Simulation summary

At the r2SCAN+U level, Zn₂GaV₃O₈ (zinc gallium vanadium oxide) (R3̄, #148) shows a net magnetization of 0.00 Bohr magnetons per atom.

According to r2SCAN meta-GGA, HfTi₂C (hafnium titanium carbide) (R3̄m, #166) has a CIE L* of 69, a CIELAB red-green coordinate a* of 3, a CIE 1976 b* coordinate of -5 and a metric chroma C*ab of 5.

According to r2SCAN with spin–orbit coupling, TiV₁₄Cr intermetallic (Cmmm, #65) has a net spin magnetization of 0.12 T.

At the r2SCAN+U level, RbBa₂PuI₈ (rubidium barium plutonium iodide) (P2/m, #10) shows an energy separation between the spin-up and spin-down valence band maxima of 0.15 eV and an opposite-spin conduction band edge above the CBM of 1.76 eV.

According to r2SCAN meta-GGA, ScZr₅ intermetallic (P6̄2m, #189) has an unscreened Drude ħω_p of 3.13 eV, a minimum unscreened plasma energy over polarizations of 2.82 eV, a first (lowest) plasmon energy of 7.38 eV, a plasmonic FOM (−Re ε/Im ε) at 633 nm of 0.06, a solar absorptivity of the opaque material of 38 % and a VLT (10 nm film) of 16 %.

According to r2SCAN meta-GGA, Y3Ga2Al7 (Cmmm) has a Vzz(Ga) of -1.88 ×10²¹ V/m², a quadrupole asymmetry parameter for gallium of 0.77, a modulus of the gallium nuclear quadrupole coupling e²Qq/h of 7.77 MHz and a maximum gallium nuclear quadrupole resonance (NQR) frequency of 4.25 MHz.

At the r2SCAN meta-GGA level, Sr₂Pt₂Zn intermetallic (Immm, #71) shows a Vzz(Sr) of -6.03 ×10²¹ V/m², a quadrupole asymmetry parameter for strontium of 0.91, a modulus of the strontium nuclear quadrupole coupling e²Qq/h of 44.5 MHz, a maximum strontium nuclear quadrupole resonance (NQR) frequency of 6.89 MHz, a Vzz(Zn) of 9.08 ×10²¹ V/m² and a quadrupole asymmetry parameter for zinc of 0.70.

At the r2SCAN meta-GGA level, CuSeO₃ (P1̄, #2) shows a 24 component of the elastic stiffness tensor in Voigt notation of -5.6 GPa, a 25 component of the elastic stiffness tensor in Voigt notation of 1.3 GPa, a 26 component of the elastic stiffness tensor in Voigt notation of 3.3 GPa, a 34 component of the elastic stiffness tensor in Voigt notation of 3.3 GPa, a 35 component of the elastic stiffness tensor in Voigt notation of 4.1 GPa and a 36 component of the elastic stiffness tensor in Voigt notation of 9.2 GPa.

At the r2SCAN meta-GGA level, La₂PtGa₅ intermetallic (Cmcm, #63) shows a reflectivity (450 nm) of 55 %, a reflectivity (550 nm) of 58 %, a reflectivity (633 nm) of 59 % and a reflectivity (650 nm) of 58 %.

According to r2SCAN meta-GGA, Ca₃Ni₂As₄ (calcium nickel arsenide) (C2/m, #12) has an unscreened Drude ħω_p of 2.71 eV, a minimum unscreened plasma energy over polarizations of 1.48 eV, a first (lowest) plasmon energy of 15.10 eV, a solar absorptivity of the opaque material of 56 %, a VLT (10 nm film) of 31 % and a hyperbolic bandwidth of 0.23 eV.

According to HSE06 hybrid DFT, Ag2CuUCl8 (P2/m) has a calculated band gap Eg of 1.12 eV.

According to HSE06 hybrid DFT, ordered Mg₀.₅Hg₀.₅S (Pmc2₁, #26) has a calculated band gap Eg of 2.19 eV.